[r2SCAN] Cu2In2SiS6 (Cc), neutral Cu vacancy (site 1 of 2), 44-atom cell, from the pure elements: defect formation energy = 0.75 eV
[PBEsol] HfMn₂Ta (#123), (110) facet, 4.3 Å thick film: mean distance to the nearest neighbour = 2.465 Å, distance between the film's outermost nuclei = 2.405 Å, shortest distance between two atoms = 2.420 Å
[r2SCAN] Bi₃InTe₄ (#139), (100) facet, 12.8 Å thick film: work function = 4.13 eV
[r2SCAN] CoFe₃ (#129), neutral iron monovacancy (V_Fe) (site 1 of 3), supercell of 32 atoms, under cobalt-rich conditions: defect formation energy = 2.02 eV